Calculated properties

When a gain peak (mostly the Si-H stretch of SiH2 bonded to Ge and Si) in the infrared difference spectrum (after less before, reacting groups only, field normal to the surface, 20 cm-1 line width) of the step Si2H6(g) → Si2H5* + H* (at two bonded surface atoms (bare Si and bare Ge)) on otherwise H-saturated Si(110) surface (A_cell = 1.3 nm²) is calculated with r2SCAN+rVV10 (remark: the product may have lower forms), the vibrational frequency in the harmonic approximation is 2158 cm^-1.